| crystal | symmetry | case | method | remark | result |
|---|---|---|---|---|---|
| orthorhombic PtSi | - | Mg<sub>Si</sub>, 1 of 16 replaced | r²SCAN | - | a 5.595 Å; b-axis lattice constant 3.623 Å; lattice constant c 5.973 Å; average bond length at the dopant site (8 nearest neighbors) 2.698 Å; change in cell volume per atom 0.402 % |
| YRh<sub>2</sub>GaSi | P4/nmm | (100) slab, 6.1 Å thick | AM05 | doubtful: it includes the strain energy of another functional's geometry | surface energy per unit area 1.7 J/m² |
| Cs<sub>4</sub>Cu<sub>3</sub>NiAs<sub>4</sub> | P1 | - | GGA-PBEsol | - | formation enthalpy -0.3 eV atom⁻¹ |
| Mn<sub>2</sub>CoSi | Pmmm | Ge<sub>Si</sub>, 1 of 8 replaced | GGA-PBEsol | - | electronic DOS in a window of about ±0.4 eV centered on the Fermi energy 0.695 states/eV per atom; spin polarisation near the Fermi level 62.20 %; total spin magnetic moment of the cell 23.98 μB; largest on-site spin moment 2.586 μB |
| Ca<sub>3</sub>Pd<sub>2</sub> | R-3 | - | TASK | - | electronic DOS in a window of about ±0.4 eV centered on the Fermi energy 0.367 states/eV per atom |
| BaScAuTe3 | P21/m | (001) surface, 9.6 Å film | rev-vdW-DF2 | - | theoretical E<sub>gap</sub> 0.7 eV |
| CaH<sub>4</sub>SeO<sub>6</sub> | C2/c | neutral Vac<sub>H</sub> (site 1 of 2), 24 atoms per supercell | LAK | doubtful | theoretical largest energy gap near the Fermi level 2.783 eV |
| Sn<sub>6</sub>AsTe<sub>3</sub>S<sub>2</sub> | C2/m | (010) slab, 6.4 Å thick | r²SCAN+SOC | doubtful: it includes the strain energy of another functional's geometry | surface energy per unit area 0.3 J/m² |